Simulation summary

Formula  Space group  Case  Theory  Mean IS (vs. metallic Ru) [mm/s]
Sc4Ru3Al  R-3m  99Ru Mössbauer spectrum  r2SCAN meta-GGA  -0.08